Calculated properties

Task: estimate the result of a mean-field microkinetic model on r2SCAN+rVV10//rev-vdW-DF2 (worse than guessing on published processes) for Ir deposited on Ir(211) by thermal ALD with alternating Ir(MeCp)(CHD) and O2 pulses (doses: 10 Pa for 2 s then 100 Pa for 10 s, with 5 s purges, chd: 1,3-cyclohexadiene) (remark: this model missed its lab check; every site acts as a step edge in the model; the precursor already loosens a ligand as it lands; the model has no sink for the precursor's carbon, so any that stays limits growth; no sign that the precursor is stable; crowding rests on a rough rule).
Answer: top of the ALD temperature window over a 50 to 400 °C sweep 400 °C

Q: What does a mean-field microkinetic model on optB88-vdW//rev-vdW-DF2 (worse than guessing on published processes) give for thermal ALD of platinum on the (111) surface of Pt from trimethyl(cyclopentadienyl)platinum(IV) and then H2O2 (doses: 10 Pa for 2 s then 100 Pa for 10 s, with 5 s purges) (remark: this model missed its lab check; the precursor already loosens a ligand as it lands; the model has no sink for the precursor's carbon, so any that stays limits growth; no sign that the precursor is stable; saturation is unsure, as dense layers rebuild the surface)?
A: The top of the ALD temperature window over a 50 to 400 °C sweep is 400 °C.